With DFT-PBEsol, we obtain for Pd₆CoFe (P4/mmm, No. 123) a volume per atom of 13.9 Å³/atom.
Calculations on ordered AlP₀.₅As₀.₅ (P3m1, No. 156) with DFT-r2SCAN (remark: without LO-TO splitting) yield a highest phonon wavenumber at q = 0 (without LO–TO splitting) of 446 cm-1.
Calculations on La2PtAs2 (P63/mmc) (+3% biaxial strain in the (0001) plane) with DFT-PBEsol yield an average DOS within approximately ±0.2 eV of the Fermi level of 0.096 states/eV per atom, an energy relative to the unstrained structure of 24.71 meV atom⁻¹ and a mean biaxial stress (tension positive) of 5.246 GPa.
With LDA (VWN), we obtain for MnSe (P-3m1) (remark: not the ground state) an average DOS within approximately ±0.2 eV of the Fermi level of 0.810 states/eV per atom, a ⟨vF⟩ of 2.902 10⁵ m/s, a spin polarization near the Fermi level of 30.14 % and a largest single-site spin moment (m_max) of 2.137 μB.
With rSCAN, we obtain for V₂Sc (P6/mmm, No. 191) (+1% (0001) biaxial strain) a volume per atom of 16.6 Å³/atom.
Calculations on PSnF₇ (P1̄, No. 2) with GW (G0W0 from PBEsol) yield a computed bandgap energy of 7.76 eV.
With DFT (LDA), we obtain for Ga₂Os₂LaC (P4/mmm, No. 123) an elastic stiffness constant C33 of 296.3 GPa, an elastic stiffness constant C44 of 90.31 GPa, a Voigt-Reuss-Hill Poisson ratio ν_VRH of 0.249, a polycrystalline P-wave velocity of 5.417 km s⁻¹, a vt (polycrystal) of 3.132 km s⁻¹ and a Debye temperature from elastic wave velocities of 415.2 K.
With DFT-PBEsol, we obtain for Ga₂Hf₃ (P4/mbm, No. 127) an average DOS within approximately ±0.2 eV of the Fermi level of 1.034 states/eV per atom, a Hill shear modulus of 76.53 GPa, an E_Hill of 192.2 GPa, an elastic stiffness constant C11 of 237.2 GPa, an elastic stiffness constant C12 of 67.85 GPa and an elastic stiffness constant C13 of 102.9 GPa.
With DFT-r2SCAN, we obtain for CaCrMoO6 (Cm) a volume per atom of 14.6 Å³/atom.
Calculations on Al₃Fe₄Mn (P4/mmm, No. 123) with PET-OMat-S (machine-learned potential) yield a minimum optical phonon frequency ω_min at the Γ point (imaginary modes negative) of 125.5 cm-1.
With DFT-r2SCAN, we obtain for WIr2 (C2/m) a volume per atom of 14.7 Å³/atom.
Calculations on AlPt₂ (Pnma, No. 62) with DFT-PBEsol yield a volume per atom of 14.4 Å³/atom.
With DFT-r2SCAN, we obtain for BiAu₂In (Amm2, No. 38) an average DOS within approximately ±0.4 eV of the Fermi level of 0.362 states/eV per atom and a ΔE relative to the Pmmn configuration of 14.93 meV atom⁻¹.
With WC, we obtain for Ni3Fe (Pmmm) an average DOS within approximately ±0.2 eV of the Fermi level of 1.032 states/eV per atom, a ⟨vF⟩ of 2.663 10⁵ m/s, a spin polarization near the Fermi level of -67.44 % and a largest single-site spin moment (m_max) of 2.717 μB. Measurements on Fe0.25Ni0.75 (Pm-3m) find an ordered moment of 3.1 μB (single crystal, for Fe, 300 K, atomically ordered, neutron scattering).
Calculations on Ni₅Pd₂Fe (I4/mmm, No. 139) (at a pressure of 1.5 GPa) with PET-OMat-S (machine-learned potential) yield a volume per atom of 12.0 Å³/atom.
Calculations on Ta4W5 (C2/m) with DFT-PBEsol yield a computed bandgap energy of 0.00 eV.
Calculations on CoNb₃ (P4/mmm, No. 123) (fixed Nb₃Ru cell) with v2-sregTM yield an average DOS within approximately ±0.2 eV of the Fermi level of 0.798 states/eV per atom, a ⟨vF⟩ of 4.463 10⁵ m/s, a spin polarization near the Fermi level of 24.04 % and a largest single-site spin moment (m_max) of 1.392 μB.
Calculations on VAl8 (I4/mmm) with SevenNet-0 (machine-learned potential) yield a formation energy of -0.13 eV atom⁻¹.
Calculations on Zn2In2S2Se3 (P-3m1) with SCAN+rVV10 yield a reciprocal of the direction-averaged inverse hole effective mass of 0.989 m₀.
Calculations on CoAl (R-3m) with DFT-PBEsol yield a formation energy of -0.25 eV atom⁻¹. In experiments on CoAl (Pm-3m), the formation enthalpy is -26.4 kcal/mol, or -0.572 eV/atom (298 K).
Calculations on AlTi₄N₃ (P6₃/mmc, No. 194) (+2% (101̄0) biaxial strain) with DFT-PBEsol yield an energy relative to the unstrained structure of 11.61 meV atom⁻¹ and a mean biaxial stress (tension positive) of 8.303 GPa.
Calculations on MnZnF4 (Pnc2) with PBEsol+U (remark: not the ground state) yield a largest single-site spin moment (m_max) of 4.692 μB.
Calculations on CuHg2AlSe4 (Cm) with PET-MAD-S 1.6 (machine-learned potential) yield a volume per atom of 25.4 Å³/atom.
Calculations on VNa₃Te₄ (I4̄3m, No. 217) with PBEsol+DMFT yield a largest long-lived d-shell local moment in the paramagnetic state of 0.096 μB and a largest instantaneous d-shell magnetic moment of 1.822 μB.
With DFT (LDA), we obtain for orthorhombic BeSiN₂ (Pna2₁, No. 33) an average electron effective mass of 0.47 m₀.
Calculations on ordered AgIn₀.₅Ga₀.₅O₂ (P3̄1m, No. 162) with DFT-PBEsol yield an average electron effective mass of 0.30 m₀.
Calculations on ScHI₂ (R3m, No. 160) with DFT (LDA) yield a computed minimum direct band gap of 2.340 eV.
With SevenNet-0 (machine-learned potential), we obtain for YbPd2Pt (P4/mmm) a minimum optical phonon frequency ω_min at the Γ point (imaginary modes negative) of 71.02 cm-1.
With DFT (LDA), we obtain for AlIn₂TiO₆ (R3, No. 146) (+2% (0001) biaxial strain) a magnetization M of 0.07 μB/atom.
With rev-vdW-DF2, we obtain for C₃S₂ (Cmce, No. 64) a volume per atom of 20.5 Å³/atom.
With DFT-r2SCAN, we obtain for Mg2Cu4SiGeS6Se2 (Cm) (at 20 GPa) a reciprocal of the direction-averaged inverse hole effective mass of 0.580 m₀.
With DFT-HSE06, we obtain for TaNaF₆ (Fm3̄m, No. 225) (+3% (111) biaxial strain) a computed bandgap energy of 8.58 eV.